Calculations on the dissociation of adsorbed MoO2I2 into adsorbed MoO2I and I on Al-precovered Mo(110) (14.3 Al atoms per nm²) (simulation cell of 1.12 nm² in the surface plane) with RPBE//rev-vdW-DF2 yield an Ea,app (from the gas-phase reactant) of -2.12 eV and a change in transition-state energy from the clean surface, with both energies relative to the gas of 1.57 eV. Calculations on the reaction Rh(acac)(cod)* → Rh(CH3C(O)CHC(CH2)O)(cod)* + H* on Rh(111) precovered with 7.6 O per nm² (1.57 nm² cell, acac: acetylacetonate, cod: 1,5-cyclooctadiene) with RPBE//rev-vdW-DF2 (remark: the layer has a lower arrangement that the search missed; the layer rearranges into a higher form than its reference, and a lower one may exist; the search may have missed a lower arrangement of the layer; any barrier to entering the layer is left out) yield an Ea,app (from the gas-phase reactant) of 2.89 eV.